First-principles data

When Ni2Po2Cl (I4/mmm) is calculated with r²SCAN, the cell volume per atom is 22 Å³ per atom.
When LiCuSnSe3 (lithium copper tin selenide) (No. 8) is calculated with HSE06, the calculated minimum direct band gap is 0.89 eV, the crystallographic density Dx is 4.80 g/cc and the ΔE vs. competing phases is 6 meV atom⁻¹.